Measurements on CdSiP2 (I-42d) find a = 5.678 Å. With OFR2, we obtain for CdSiP2 chalcopyrite a lattice constant a of 5.666 Å and a lattice constant c of 10.479 Å.